DFT results

Q: What does PBEsol + Boltzmann transport with a constant mean free path give for hexagonal SrCu (P6<sub>3</sub>/mmc) (r2SCAN-relaxed structure) (remark: the same calculation in r2SCAN missed its lab check; without dispersion, so weakly bound layers or chains may lie too far apart)?
A: The Hall carrier density at 295 K from the absolute value of the average Hall coefficient is 2.20 ×10²² cm⁻³ and the Hall mobility at 295 K divided by the mean free path in nm is 1.39 cm² V⁻¹ s⁻¹.

Q: What does r²SCAN with spin–orbit coupling + Boltzmann transport with a constant mean free path give for rhombohedral Na<sub>2</sub>Li<sub>5</sub>Sn<sub>4</sub> (R-3m) (r2SCAN-relaxed structure) (remark: the same calculation in r2SCAN missed its lab check; so anisotropic that a polycrystal's value can lie far from the mean; numerically unsure, as it hardly conducts in one direction)?
A: The Hall carrier density at 295 K from the absolute value of the average Hall coefficient is 2.64 ×10²² cm⁻³.

Task: estimate the LAK + Boltzmann transport with a constant mean free path result for cubic Au<sub>3</sub>Cd (Pm-3m) (r2SCAN-relaxed structure) (remark: the same calculation in r2SCAN missed its lab check).
Answer: Hall carrier density at 295 K from the absolute value of the average Hall coefficient 11.9 ×10²² cm⁻³ and Hall mobility at 295 K divided by the mean free path in nm 0.608 cm² V⁻¹ s⁻¹

Task: estimate the LAK + Boltzmann transport with a constant mean free path result for silver subfluoride (Ag<sub>2</sub>F) (r2SCAN-relaxed structure) (remark: the same calculation in r2SCAN missed its lab check; so anisotropic that a polycrystal's value can lie far from the mean).
Answer: Hall carrier density at 295 K from the absolute value of the average Hall coefficient 3.21 ×10²² cm⁻³ and Hall mobility at 295 K divided by the mean free path in nm 0.821 cm² V⁻¹ s⁻¹

Q: What does PBEsol + Boltzmann transport with a constant mean free path give for monoclinic Re<sub>2</sub>SbO<sub>6</sub> (C2/c) (r²SCAN geometry, b < c < a setting) (remark: the same calculation in r2SCAN missed its lab check; so anisotropic that a polycrystal's value can lie far from the mean)?
A: The Hall carrier density at 295 K from the absolute value of the average Hall coefficient is 0.916 ×10²² cm⁻³ and the Hall mobility at 295 K divided by the mean free path in nm is 2.34 cm² V⁻¹ s⁻¹.

Q: What does r²SCAN with spin–orbit coupling + Boltzmann transport with a constant mean free path give for cubic perovskite SrNbO<sub>3</sub> (Pm-3m) (r2SCAN-relaxed structure) (remark: the same calculation in r2SCAN missed its lab check)?
A: The Hall carrier density at 295 K from the absolute value of the average Hall coefficient is 2.02 ×10²² cm⁻³ and the Hall mobility at 295 K divided by the mean free path in nm is 2.08 cm² V⁻¹ s⁻¹.

Task: estimate the HSE06 + Boltzmann transport with a constant mean free path result for Nb3AsTe3 (P63/m) (r2SCAN structure) (remark: the same calculation in r2SCAN missed its lab check; so anisotropic that a polycrystal's value can lie far from the mean).
Answer: Hall carrier density at 295 K from the absolute value of the average Hall coefficient 0.305 ×10²² cm⁻³ and Hall mobility at 295 K divided by the mean free path in nm 3.60 cm² V⁻¹ s⁻¹

Task: estimate the PBEsol + Boltzmann transport with a constant mean free path result for Chevrel-phase Mo<sub>3</sub>Se<sub>4</sub> (r2SCAN-relaxed structure) (remark: the same calculation in r2SCAN missed its lab check).
Answer: Hall carrier density at 295 K from the absolute value of the average Hall coefficient 0.815 ×10²² cm⁻³ and Hall mobility at 295 K divided by the mean free path in nm 1.22 cm² V⁻¹ s⁻¹

Q: What does r²SCAN with spin–orbit coupling + Boltzmann transport with a constant mean free path give for Sr3Ag2 (R-3) (r2SCAN structure) (remark: the same calculation in r2SCAN missed its lab check)?
A: The Hall carrier density at 295 K from the absolute value of the average Hall coefficient is 10.6 ×10²² cm⁻³ and the Hall mobility at 295 K divided by the mean free path in nm is 0.189 cm² V⁻¹ s⁻¹.

Q: What does r²SCAN + Boltzmann transport with a constant mean free path give for o-ScRuSi (r2SCAN-optimized geometry with lattice parameters b < a < c) (remark: this method missed its lab check; so anisotropic that a polycrystal's value can lie far from the mean)?
A: The Hall carrier density at 295 K from the absolute value of the average Hall coefficient is 1.58 ×10²² cm⁻³ and the Hall mobility at 295 K divided by the mean free path in nm is 2.91 cm² V⁻¹ s⁻¹.

Task: estimate the HSE06 + Boltzmann transport with a constant mean free path result for ScPt2Si (Cmcm) (r2SCAN structure, axes a < c < b) (remark: the same calculation in r2SCAN missed its lab check; so anisotropic that a polycrystal's value can lie far from the mean).
Answer: Hall carrier density at 295 K from the absolute value of the average Hall coefficient 11.5 ×10²² cm⁻³ and Hall mobility at 295 K divided by the mean free path in nm 0.237 cm² V⁻¹ s⁻¹

Task: estimate the r²SCAN with spin–orbit coupling + Boltzmann transport with a constant mean free path result for YNi2P2 (I4/mmm) (r2SCAN structure) (remark: the same calculation in r2SCAN missed its lab check).
Answer: Hall carrier density at 295 K from the absolute value of the average Hall coefficient 2.13 ×10²² cm⁻³ and Hall mobility at 295 K divided by the mean free path in nm 1.87 cm² V⁻¹ s⁻¹

Q: What does LAK + Boltzmann transport with a constant mean free path give for LaRu2Ge2 (I4/mmm) (r2SCAN structure) (remark: the same calculation in r2SCAN missed its lab check; so anisotropic that a polycrystal's value can lie far from the mean)?
A: The Hall carrier density at 295 K from the absolute value of the average Hall coefficient is 2.64 ×10²² cm⁻³ and the Hall mobility at 295 K divided by the mean free path in nm is 1.37 cm² V⁻¹ s⁻¹.

Q: What does HSE06 + Boltzmann transport with a constant mean free path give for hexagonal Ti<sub>2</sub>AlN (P6<sub>3</sub>/mmc) (r2SCAN-relaxed structure) (remark: the same calculation in r2SCAN missed its lab check)?
A: The Hall carrier density at 295 K from the absolute value of the average Hall coefficient is 5.49 ×10²² cm⁻³ and the Hall mobility at 295 K divided by the mean free path in nm is 0.802 cm² V⁻¹ s⁻¹.

Task: estimate the LAK + Boltzmann transport with a constant mean free path result for orthorhombic SrAu<sub>3</sub>In<sub>3</sub> (Pmmn) (structure optimized with r2SCAN, axes chosen so that c > b > a) (remark: the same calculation in r2SCAN missed its lab check).
Answer: Hall carrier density at 295 K from the absolute value of the average Hall coefficient 3.23 ×10²² cm⁻³ and Hall mobility at 295 K divided by the mean free path in nm 1.05 cm² V⁻¹ s⁻¹

Q: What does r²SCAN + Boltzmann transport with a constant mean free path give for Zr3Al3C5 (P63/mmc) (r2SCAN structure) (remark: this method missed its lab check; so anisotropic that a polycrystal's value can lie far from the mean; numerically unsure, as it hardly conducts in one direction)?
A: The Hall carrier density at 295 K from the absolute value of the average Hall coefficient is 1.19 ×10²² cm⁻³.

Q: What does HSE06 + Boltzmann transport with a constant mean free path give for CaF2-type CoSi<sub>2</sub> (r2SCAN-relaxed structure) (remark: the same calculation in r2SCAN missed its lab check)?
A: The Hall carrier density at 295 K from the absolute value of the average Hall coefficient is 2.81 ×10²² cm⁻³ and the Hall mobility at 295 K divided by the mean free path in nm is 2.39 cm² V⁻¹ s⁻¹.

Q: What does HSE06 + Boltzmann transport with a constant mean free path give for cubic Cu<sub>2</sub>HfIn (Fm-3m) (r2SCAN-relaxed structure) (remark: the same calculation in r2SCAN missed its lab check)?
A: The Hall carrier density at 295 K from the absolute value of the average Hall coefficient is 2.68 ×10²² cm⁻³ and the Hall mobility at 295 K divided by the mean free path in nm is 1.84 cm² V⁻¹ s⁻¹.

Task: estimate the r²SCAN with spin–orbit coupling + Boltzmann transport with a constant mean free path result for rock-salt TaC (Fm-3m) (r2SCAN structure) (remark: the same calculation in r2SCAN missed its lab check).
Answer: Hall carrier density at 295 K from the absolute value of the average Hall coefficient 6.46 ×10²² cm⁻³ and Hall mobility at 295 K divided by the mean free path in nm 1.38 cm² V⁻¹ s⁻¹

Q: What does PBEsol + Boltzmann transport with a constant mean free path give for orthorhombic Ca<sub>2</sub>Cu (Pnma) (r2SCAN-optimized geometry with lattice parameters b < a < c) (remark: the same calculation in r2SCAN missed its lab check; without dispersion, so weakly bound layers or chains may lie too far apart)?
A: The Hall carrier density at 295 K from the absolute value of the average Hall coefficient is 4.93 ×10²² cm⁻³ and the Hall mobility at 295 K divided by the mean free path in nm is 0.597 cm² V⁻¹ s⁻¹.

Q: What does HSE06 + Boltzmann transport with a constant mean free path give for Ga (Cmce) (r2SCAN structure, axes a < c < b) (remark: the same calculation in r2SCAN missed its lab check; so anisotropic that a polycrystal's value can lie far from the mean)?
A: The Hall carrier density at 295 K from the absolute value of the average Hall coefficient is 3.64 ×10²² cm⁻³ and the Hall mobility at 295 K divided by the mean free path in nm is 0.880 cm² V⁻¹ s⁻¹.

Task: estimate the PBEsol + Boltzmann transport with a constant mean free path result for orthorhombic Hf<sub>3</sub>Ni<sub>4</sub>Ge<sub>4</sub> (Immm) (structure optimized with r2SCAN, axes chosen so that c > b > a) (remark: the same calculation in r2SCAN missed its lab check; so anisotropic that a polycrystal's value can lie far from the mean).
Answer: Hall carrier density at 295 K from the absolute value of the average Hall coefficient 0.840 ×10²² cm⁻³ and Hall mobility at 295 K divided by the mean free path in nm 1.94 cm² V⁻¹ s⁻¹

Task: estimate the HSE06 + Boltzmann transport with a constant mean free path result for hexagonal LiAu<sub>3</sub>Sn<sub>4</sub> (P6<sub>3</sub>mc) (r2SCAN-relaxed structure) (remark: the same calculation in r2SCAN missed its lab check; so anisotropic that a polycrystal's value can lie far from the mean).
Answer: Hall carrier density at 295 K from the absolute value of the average Hall coefficient 2.51 ×10²² cm⁻³ and Hall mobility at 295 K divided by the mean free path in nm 1.25 cm² V⁻¹ s⁻¹

Task: estimate the r²SCAN + Boltzmann transport with a constant mean free path result for hexagonal BaZnPb (P6<sub>3</sub>/mmc) (r2SCAN-relaxed structure) (remark: this method missed its lab check; so anisotropic that a polycrystal's value can lie far from the mean).
Answer: Hall carrier density at 295 K from the absolute value of the average Hall coefficient 0.113 ×10²² cm⁻³ and Hall mobility at 295 K divided by the mean free path in nm 4.43 cm² V⁻¹ s⁻¹